When ordered GaTe₀.₅S₀.₅ (space group P-3m1) (shear strain of +6.75% between the [1-100] and [0001] directions) is calculated with SOGGA11, the theoretical E_g^dir is 1.001 eV.
When Ca2ZrGeN4 (space group P2/m) (at 4 GPa) is calculated with evGW0@PBEsol, the theoretical E_g^dir is 1.620 eV.